According to r2SCAN+rVV10, an α-W(100)/calcium chloride (010) junction has a shortest distance across the interface of 2.48 Å and an interface dipole of 0.14 eV.
According to r2SCAN+rVV10, a dicobalt boride (211)/antimony triiodide (10$\bar{1}$1) junction has a shortest distance across the interface of 2.49 Å and an interface dipole of -0.20 eV.
According to r2SCAN+rVV10, a platinum(111)/ditellurium pentoxide (001) junction has a shortest distance across the interface of 2.06 Å and an interface dipole of -0.23 eV.
At the r2SCAN+rVV10 level, a Ti$_{2}$GaN(0001)/zinc selenide (111)A junction shows a shortest distance across the interface of 2.50 Å and an interface dipole of 1.54 eV.